Ru4Ni2AlGa5 [I4mm] | PET-OMat-S (machine-learned potential) | volume 13 Å³/atom